[HSE06] Sc4InN5 (space group Immm), (010) surface, 9.0 Å film: calculated band gap = 1.8 eV
[LDA] Sb2Se3 (space group Pnma): calculated band gap = 0.7 eV [expt.: band gap 1.2 eV (orthorhombic, 0 K, approximate)]